DFT results

Compound, Symmetry, System, Theory, Lowest Γ-point phonon frequency excluding acoustic modes (imaginary reported as negative) [1/cm]
GeSi2, "P3m1, trigonal", -2.4% biaxial (11-20) strain at constant perpendicular cell length, Tersoff (force field), 103.3